Simulation summary

crystal, case, method, remark, "magnitude of the imaginary vibrational wavenumber at the saddle point, slab kept rigid [cm-1]", total net Bader charge of the adsorbed species in the TS geometry [e], ZPE correction to the forward barrier [eV]
the reaction Rh(CH2CHCH2)3* → Rh(CH2CHCH2)2(CH2CHCH)* + H* on Rh(111) precovered with 5.1 H per nm², 1.57 nm² cell, rev-vdW-DF2, "the barrier may be far too high, as the path may not begin at the reactant's lowest pose; the barrier may be too low, as DFT didn't follow the whole path", 299, 0.19, -0.04